Calculated properties

At the r²SCAN on HSE06 geometries level, Sr_Ga in wurtzite GaN (P63mc, hexagonal) (charge 0, spin 1/2, about Cs symmetry, nucleus: N with 3 Ga at 1.96 to 1.98 Å and 1 Sr at 2.32 Å, with the most spin) (remark: in a test radical the isotropic part was over 25% off the all-electron value) shows a ¹⁴N isotropic hyperfine coupling constant of 49.2 MHz and a ¹⁴N anisotropic hyperfine constant b (A∥ = a + 2b) of 34.0 MHz.
According to HSE, the Li_Al-Zn_Al associate in wurtzite AlN (charge 0, spin 3/2, about Cs symmetry, nucleus: N with 2 Al at 1.86 Å, 1 Li at 1.96 Å and 1 Zn at 2.04 Å, 3.46 Å from the atom with the most spin) has a ¹⁴N isotropic hyperfine coupling constant of 5.91 MHz, a ¹⁴N anisotropic hyperfine constant b (A∥ = a + 2b) of 10.7 MHz, a quadrupolar coupling constant C_Q for nitrogen-14 of 5.52 MHz, an EFG asymmetry parameter η of 0.04, a local spin population from Voronoi analysis of 0.700 electrons and a s-orbital spin population in the atom's PAW sphere of 0.016 electrons.
At the PBEsol on HSE06 geometries level, the Al_Si-F_O associate in sinoite (Si2N2O) (charge -1, spin 1/2, about C1 symmetry, nucleus: N with 2 Si at 1.69 to 1.70 Å and 1 Al at 1.87 Å, 3.72 Å from the atom with the most spin) (remark: this charge is never the stable one) shows a ¹⁴N isotropic hyperfine coupling constant of 18.2 MHz, a ¹⁴N anisotropic hyperfine constant b (A∥ = a + 2b) of 1.50 MHz, a quadrupolar coupling constant C_Q for nitrogen-14 of -1.73 MHz and a local spin population from Voronoi analysis of 0.041 electrons.
At the HSE level, the Si_B-V_N associate in cubic B1 N1 (F-43m, cubic) (charge 0, spin 1, about C3v symmetry, nucleus: N with 4 B at 1.54 to 1.57 Å, 2.8 Å from the atom with the most spin, mean of 6 alike) shows a ¹⁴N isotropic hyperfine coupling constant of 5.71 MHz, a ¹⁴N anisotropic hyperfine constant b (A∥ = a + 2b) of 1.20 MHz, a local spin population from Voronoi analysis of 0.041 electrons, a s-orbital spin population in the atom's PAW sphere of 0.004 electrons and a p-projected spin magnetization within the atom's PAW sphere of 0.024 electrons.